Computed values

| compound | space group | case | method | remark | isotropic ²⁵Mg hyperfine coupling a [MHz] | axial ²⁵Mg hyperfine coupling b (A∥ = a + 2b) [MHz] |
|---|---|---|---|---|---|---|
| periclase (magnesium monoxide) | - | Hg incorporated on the Mg sublattice, charge -1, spin 1/2, about Oh symmetry, nucleus: Mg with 6 O at 2.10 to 2.11 Å, 5.15 Å from the atom with the most spin, mean of 24 alike | DD-PBE0 on HSE06 geometries | the isotropic part lacks core polarization | -0.39 | -0.03 |
| β-trisilicon tetranitride | - | Mg incorporated on the Si sublattice neighboring Al incorporated on the Si sublattice, charge 0, spin 1/2, about C1 symmetry, nucleus: Mg with 4 N at 1.91 to 2.05 Å, part of the defect, 2.05 Å from the atom with the most spin | r2SCAN on HSE06 geometries | the isotropic part lacks core polarization | 2.27 | -0.13 |
| 2H-aluminium nitride | - | Zr incorporated on the Al sublattice neighboring Mg incorporated on the Al sublattice, charge +1, spin 1/2, about Cs symmetry, nucleus: Mg with 4 N at 1.99 to 2.18 Å, part of the defect, 2.18 Å from the atom with the most spin | HSE06 | the isotropic part lacks core polarization | 7.57 | -2.21 |
| o-hafnium(IV) oxide | Pca2_1, no. 29 | vacant O site neighboring Mg incorporated on the Hf sublattice, charge -1, spin 1/2, on the O site with 3 Hf at a mean 2.10 Å, about C1 symmetry, nucleus: Mg with 6 O at 2.10 to 2.47 Å, part of the defect, 3.95 Å from the atom with the most spin | DD-PBE0 on HSE06 geometries | the electron may be partly the host's own; the isotropic part lacks core polarization | -13.4 | -0.92 |